First-principles data

1. Ni(pyz)2(ZrF6) under +2% strain: the DFT code (rVV10) free diameter of the channel bottleneck 3.17 Å, binding energy E_bind for Xe 49.0 kJ/mol
2. Cd(pyz)2(NbOF5) under −0.5% strain: r2SCAN-D4 geometry with van der Waals radii free diameter of the channel bottleneck 4.22 Å